Computed values

With r2SCAN, we obtain for Ti8CdB14Sb (space group P3m1) a shear elastic modulus of 143 GPa and a Young modulus of 342 GPa.